Computed values

Crystal  Space group  Case  Functional  Lowest zone-center optical phonon frequency (negative if imaginary) [cm⁻¹]
Fe2Mn  P-3m1  -3% biaxial strain in the (0001) plane  DFT (LDA)  170.6
SnMg2SiO6  R3  -  PBE+D3(BJ)  193.8